First-principles data

With vdW-DF-cx, we obtain for a nanosheet of Sn<sub>2</sub>MnO<sub>2</sub>Cl<sub>2</sub> [C2/m] (1 monolayer) (remark: not the ground state) an IP of 4.79 eV. With AM05, we obtain for a sheet of Hf3S3Se2Te (remark: doubtful) an IP of 5.54 eV.